We ran r²SCAN on MgCu4P2 (P42/mnm) and found that its cell parameter a is 7.135 Å, its lattice constant c is 3.723 Å, its volumetric mass density is 5.966 g/cc and its mean nearest-neighbor separation is 2.343 Å. We ran PBEsol on AgBr₂CsI (I4/mmm) and found that its 589 nm reflectivity is 10.50 %, its refractive index at 589 nm is 0.938, its 589 nm extinction coefficient is 0.660, its refractive index at 193 nm is 2.296 and its 193 nm extinction coefficient is 0.897. When In6Ga2N (Fm-3m) is calculated with MACE-MPA-0 (machine-learned potential) (remark: doubtful: the cell is unstable against strain in DFT), the Voigt–Reuss–Hill shear modulus is 2.63 GPa, the modulus of elasticity (Hill average) is 7.70 GPa, the c11 is 39.77 GPa, the c12 is 38.76 GPa, the c44 is 6.52 GPa and the VRH Poisson's ratio is 0.467. When PbSbF5 (Cc) is calculated with rev-vdW-DF2, the formation energy per atom is -2.41 eV atom⁻¹. When MgS₆Zn₅ (C222) (-1% uniaxial deformation along [001]) is calculated with r²SCAN, the cell parameter a is 5.452 Å, the cell parameter along the b axis is 16.37 Å, the lattice constant c is 5.374 Å, the volumetric mass density is 3.764 g/cc, the mean nearest-neighbor separation is 2.342 Å and the shortest Mg–X distance (X in the first shell) is 2.419 Å. We ran SOGGA on AsCaIZn (R3̄m) (+3.6% [11̄00]/[0001] shear strain) and found that its effective mass of electrons is 0.13 m₀. When Nb2Rh (Fmmm) is calculated with PBEsol (remark: without LO-TO splitting), the highest Γ-point phonon frequency is 216 cm-1. When CH₆BF₄N₃ (R3m) (pressure: 3 GPa) is calculated with HSE06+D3, the lowest optical phonon frequency at Γ (imaginary shown as negative) is 54.59 cm-1. When Cd₃MgSeTe₃ (Cm) is calculated with PBEsol, the calculated bandgap is 0.73 eV. When GeInTe₃ (P3̄1m) (+0.5% equibiaxial strain in (0001)) is calculated with TASK, the calculated direct band gap is 1.477 eV. We ran HSEsol on Au6Ge5 (C2/m) and found that its electronic density of states near the Fermi level (within about 0.4 eV) is 0.290 states/eV per atom. When InPd₃ (Pm3̄m) is calculated with r2SCAN-L, the atomic volume is 16.4 A^3/atom.